Task: estimate the LAK on r2SCAN geometries result for an In atom (neighbours O at 2.09, 2.10, 2.13 and 2.29 Å; nearest metal Ga at 3.10 Å; 1.94 Å from the defect) with the most spin in its sphere at an O vacancy (charge +1; the missing O was bonded to 1 In and 2 Ga; nearest metals Ga at 1.7 Å, In at 1.9 Å, Ga at 2.5 Å, Ga at 3.3 Å and In at 3.4 Å) in a-In-Ga-O (cation ratio In:Ga = 1:1) (remark: a learned potential made the glass; this form is never the stable one in HSE06).
Answer: net s spin on the atom (in its PAW sphere) 0.073 electrons, net p spin on the atom (in its PAW sphere) 0.090 electrons and net d spin on the atom (in its PAW sphere) 0.007 electrons

Q: What does transition-state theory on optB88-vdW//r2SCAN+rVV10 give for the reaction HfCp(NMe2)3 → C11H22HfN3* + H* (by C-H scission; HfCp(NMe2)3 = (cyclopentadienyl)tris(dimethylamido)hafnium) at a full inhibitor layer of HCOOH (bound by HCOOH → CHO2* + ½ H2; 6.7 per nm²) on Cu (111), bare (1.48 nm² supercell, gas pressure 10 Pa) (remark: not checked against measurements; an unconfirmed saddle; the inhibitors move aside, over an unknown barrier; with estimated vibrations)?
A: The Arrhenius activation energy of the reaction from the adsorbed state (250 °C) is 0.54 eV, the log10 of the rate constant of the reaction from the adsorbed state in s⁻¹ (250 °C) is 7.5, the log10 of the reverse rate constant in s⁻¹ (250 °C) is 5.9 and the log10 of the reaction probability per collision (250 °C) is -1.6.

Task: estimate the r2SCAN+rVV10 result for Al2O3/Al0.25Ga0.75N(0001) interface with a nearby oxygen vacancy (0.8 Å into the amorphous Al2O3 from interface 1, the Ga face, (0001), of Al0.25Ga0.75N against Al2O3, total charge 0, reaction: the O vacancy + H2 → 2 H on its cations) (remark: one path at one site in one model; an end point may not be fully relaxed; more than one step, with one saddle converged; the path dips below its end; the products have a lower arrangement; not checked against measurements).
Answer: reverse barrier 0.88 eV

Task: estimate the HSE06 on r2SCAN geometries result for a Zn atom (bonded to 3 O and 1 H; to 4 O without the defect; 1.65 Å from the defect) at an O vacancy holding one H (charge -1; as H on metal; the missing O was bonded to 3 In and 1 Zn; nearest metals Zn at 1.6 Å, In at 2.0 Å, In at 2.3 Å, In at 2.5 Å and Ga at 3.6 Å) in am-InGaZnO4 (remark: such values missed their lab check; a learned potential made the glass; metals trap two of the electrons, and in HSE06 such forms are almost never as stable as charge +1).
Answer: quadrupole coupling C_Q of ⁶⁷Zn 11.5 MHz

Q: What does optB88-vdW//r2SCAN+rVV10 give for the reaction O-H* + Hf(OtBu)4 → O-Hf(OtBu)3* + tBuOH (Hf(OtBu)4 = tetrakis(tert-butoxo)hafnium) at a full inhibitor layer of bis(dimethylamino)dimethylsilane (bound by SiMe2(NMe2)2 + H* → SiC4H12N* + C2H7N; 2.1 per nm²) on amorphous SiO2 with 4.1 OH per nm² (1.45 nm² cell) (remark: not checked against measurements; one patch of a glass that a learned potential made; the slab has a lower form)?
A: The transition-state energy (relative to the separated reactants) is 0.24 eV, the reaction energy (from the separated reactants to the adsorbed products) is -0.46 eV and the reaction energy (from the separated reactants to the separated products) is -0.19 eV.

Task: estimate the PBE0-D3(BJ)//ωB97X-D3(BJ) result for the gas-phase dissociative ionization e⁻ + SiEt4 → SiEt3 + C2H5⁺ + 2 e⁻ (remark: not checked against measurements).
Answer: thermochemical threshold energy at 0 K 11.75 eV

Task: estimate the RPBE//r2SCAN+rVV10 result for the etch step (*O)(*Si)(*SiH)SiH + HCl(g) → (*O)(*SiH)SiHCl + *SiH (HCl breaking the Si-Si back bond; O inserted in one of its back bonds) on (2×1) Si(100) with one hydrogen atom chemisorbed on each atom of the surface dimers (1.18 nm² surface cell) (remark: not checked against measurements).
Answer: adsorption energy before reaction (negative if bound) 0.20 eV and reaction energy (from the separated reactants to the product) -0.42 eV

Q: What does HSE06-D3(BJ)//r2SCAN+rVV10 give for the reaction O-H* + MoO2Cl2 → O-MoO2Cl* + HCl at a full inhibitor layer of bis(dimethylamino)dimethylsilane (bound by SiMe2(NMe2)2 + H* → SiC4H12N* + C2H7N; 1.8 per nm²), less one molecule per cell, on amorphous Al2O3 surface bearing 7.2 OH groups per nm² (1.11 nm² supercell) (remark: not checked against measurements; one patch of a glass that a learned potential made; the slab has a lower form)?
A: The transition-state energy (relative to the separated reactants) is -0.85 eV, the activation barrier (from the adsorbed state) is 0.69 eV, the reaction energy (from the separated reactants to the adsorbed products) is -1.43 eV and the reaction energy (from the separated reactants to the separated products) is -0.93 eV.

Q: What does rev-vdW-DF2 on r2SCAN+rVV10 geometries give for one NH3 molecule in a-SiCN:H with 39 at.% H (modeled as Si36N22C28H54) (bottleneck of a single cell, ring of 12 Si + 5 C + 7 N, center 1.38 Å from nearest unperturbed host atom, min. contact H–H 1.83 Å) (remark: not checked against measurements; the glass is a bond-switching model; a lower path may be missing)?
A: The barrier to permeation (highest point of the easiest path through the glass, relative to the free gas) is 1.29 eV and the barrier to diffusion (highest point of the easiest path through the glass, relative to the lowest site) is 1.82 eV.

Q: What does scalar-relativistic r2SCAN give for the bromine–tellurium neutral-atom pair in isolation (most stable electronic state found)?
A: The highest occupied orbital energy (2.2 Å apart) is -5.09 eV and the highest occupied orbital energy (2.4 Å apart) is -5.42 eV.

Q: What does transition-state theory on r2SCAN+rVV10 give for the reaction C6H15OSi* + H* → C6H16OSi at a full inhibitor layer of butyl(dimethylamino)dimethylsilane (bound by SiMe2(nBu)(NMe2) + H* → SiC6H15* + C2H7N; 2.5 per nm²) on amorphous HfO2 surface bearing 6.7 OH groups per nm² (1.19 nm² supercell) (remark: this method missed its lab check on layers' densities and losses; one patch of a glass that a learned potential made; other bonds change too)?
A: The Arrhenius activation energy of desorption of the gaseous product (250 °C) is 1.38 eV, the log10 of the prefactor of desorption of the gaseous product in s⁻¹ (250 °C) is 20.2 and the log10 of the rate constant of desorption of the gaseous product in s⁻¹ (250 °C) is 7.0.

Task: estimate the r2SCAN+rVV10 result for a Cl atom (bonded to Ta) of intact adsorbed TaCl5 on bare NiAl(110) (coverage 1.08 per nm²).
Answer: bond length Cl-Ta 2.37 Å and height above the adsorbate-free surface's top heavy atom 4.7 Å

Q: What does r2SCAN-D4//ωB97X-D3(BJ) give for gaseous CHF=CH (name: 2-fluorovinyl radical) (remark: not checked against measurements)?
A: The vertical ionization energy is 10.52 eV, the adiabatic ionization energy (the cation is rearranged) is 8.72 eV, the vertical electron affinity is 0.76 eV and the anion vertical detachment energy is 1.99 eV.

Q: What does rev-vdW-DF2 give for substitutional F at the Ti site 3.1 Å below the Si/Ti-terminated TiSi(210) surface (axes b < c < a, F relaxes off the site) (remark: this method missed its lab check on pure metals)?
A: The substitution energy (F taken from gaseous HF minus ½ H2, Ti returned to solid Ti) is 3.22 eV and the segregation energy (from the like site 5.1 Å deep, negative if this site is favored) is -0.64 eV.

Q: What does HSE06 + Boltzmann transport with a constant mean free path give for CaC2-type lanthanum dicarbide (r2SCAN-relaxed structure) (remark: the same calculation in r2SCAN missed its lab check)?
A: The apparent carrier density from the size of the mean Hall coefficient at 295 K is 2.24 ×10²² cm⁻³ and the Hall mobility at 295 K per nm of mean free path is 2.22 cm²/(V s).

Q: What does HSEsol give for H_{i}–Zn_{Al} in aluminum nitride (AlN) (lowest formation energy configuration for each q) (remark: the pair may not be bound; not checked against measurements)?
A: The lowest principal value of the elastic dipole (positive if it expands the crystal) (charge -2, Fermi level at the valence band top) is 1.4 eV, the middle principal value of the elastic dipole (positive if it expands the crystal) (charge -2, Fermi level at the valence band top) is 16.5 eV and the highest principal value of the elastic dipole (positive if it expands the crystal) (charge -2, Fermi level at the valence band top) is 16.7 eV.

Q: What does PBE0-D3(BJ)/SMD//B3LYP-D4 give for the aqueous cleavage of the Si-Cl bond of SiH(SiH3)2-Cl (a cluster model of silicon after a halogen's etch) by HF (3 further explicit waters, etchant at 1 mol/L, associative path) (remark: this method missed its lab check)?
A: The Gibbs energy of the reactant complex relative to the separated reactants (25 °C) is 29.5 kJ/mol, the Gibbs energy of the first transition state relative to the separated reactants (Si-F forms and 2 H transfers, 25 °C) is 37.0 kJ/mol, the Gibbs energy of the intermediate relative to the separated reactants (adduct, 25 °C) is 8.7 kJ/mol and the Gibbs energy of the product complex relative to the separated reactants (25 °C) is -3.1 kJ/mol.

Q: What does r2SCAN+rVV10 give for wurtzite GaN co-doped with Zn (12.5% of cation sites) and Hf (12.5% of cation sites) (zero stress, one Ga36Zn6Hf6N48 special quasirandom structure (SQS))?
A: The effective coordination number of Ga is 3.9, the mean bond length of Ga is 1.950 Å, the effective coordination number of Hf is 4.0, the mean bond length of Hf is 2.040 Å, the effective coordination number of Zn is 3.9 and the mean bond length of Zn is 2.030 Å.

Q: What does B3LYP-D4/C-PCM give for the second intermediate in the aqueous cleavage of the Si-Si bond of SiH-Si across the dimer of a nine-atom cage cut from Si(100) and capped with H (a cluster model of silicon) by HF2⁻ (3 further explicit waters, etchant at 1 mol/L, associative path; at this point: with the bond broken and a new group on the center)?
A: The Si-Si distance (bond to the leaving group) is 4.059 Å, the Si-F distance (new bond) is 1.665 Å and the angle between the new bond and the bond to the leaving group is 155 degrees.

Task: estimate the ωB97M-V//ωB97X-D3(BJ) result for the gas-phase dissociative electron attachment e⁻ + SnCl2(SMe2) → SnCl(SMe2)⁻ (as loosely held pieces) + Cl (remark: not checked against measurements).
Answer: thermochemical threshold energy at 0 K 3.15 eV

Task: estimate the r2SCAN meta-GGA result for an O atom (bonded to 2 In and 2 Zn; 3.44 Å from the defect) at an O vacancy (charge +2; the missing O was bonded to 1 In and 3 Zn; nearest metals Zn at 2.0 Å, Zn at 2.3 Å, In at 2.6 Å, Zn at 2.7 Å and Zn at 3.3 Å) in a-In-Zn-O (cation ratio In:Zn = 1:3) (remark: such values missed their lab check; a learned potential made the glass).
Answer: quadrupole coupling C_Q of ¹⁷O -1.94 MHz and field-gradient asymmetry η 0.43

Task: estimate the TASK result for an O vacancy with 2 N in place of 2 O beside it near the interface of amorphous Al2O3 on bixbyite In2O3(001) (0.1 Å from interface 1 on the amorphous Al2O3 side) (remark: one site in one model; shallow levels aren't counted; includes a wider rearrangement of the stack).
Answer: stable charge with the Fermi level at the VBM of bixbyite In2O3 3 e and stable charge with the Fermi level at the CBM of bixbyite In2O3 0.00 e

Task: estimate the DD-PBE0 result for O vacancy in amorphous In–Zn–O with a cation ratio In:Zn of 1:2 (remark: a learned potential made the glass; not checked against measurements).
Answer: standard deviation over samples of the long-range migration barrier from the deepest site (charge +2) 0.12 eV

Task: estimate the HSE06 on r2SCAN geometries result for an O atom (bonded to 2 Ga at 1.81 to 1.83 Å) in amorphous mixed oxide of indium, gallium and zinc in the atomic proportions 3:2:1 (non-defective cell, melt-quench realization 1) (remark: such values missed their lab check; a learned potential made the glass).
Answer: quadrupole coupling C_Q of ¹⁷O 5.05 MHz